Calculated properties

Interstitial S (S_i) in iridium(VI) oxide (IrO3) [R-3c] was studied in r²SCAN, where its excess volume of the cell with one added S atom over the pristine cell equals 29.9 Å³ and its change in the cell's net magnetic moment due to a single sulfur interstitial equals 0.30 μB.

Within r²SCAN, the (101) surface of AgPb16Zr12Ti3O48 [P1] is found to have a specific surface energy of 0.8 J/m2.

Within r²SCAN, the (10-1) face of Ca2AlTiSi2O9F [P1] (remark: may be polar) is found to have a specific surface energy of 1.2 J/m2.

ZnBeS2 [R3m] was studied in HSE06+D3, where its calculated energy band gap equals 3.8 eV.